According to r2SCAN+D4, H<sub>3</sub>OCl<sub>5</sub> (space group Cm, #8) has a magnetic moment per atom of 0.00 μ_B/atom.